DFT results

Q: What does HSE06 give for C on Cd's site in Mg3CdTe4 [P-43m] (an ordered alloy)?
A: The distance from the C atom to its nearest neighbour, Te (charge +2) is 2.25 Å, the displacement of the C atom from the lattice site (charge +2) is 0.04 Å, the distance from the C atom to its nearest neighbour, Te (charge +1) is 2.34 Å, the displacement of the C atom from the lattice site (charge +1) is 0.03 Å, the distance from the C atom to its nearest neighbour, Te (charge -1) is 2.15 Å and the displacement of the C atom from the lattice site (charge -1) is 1.87 Å.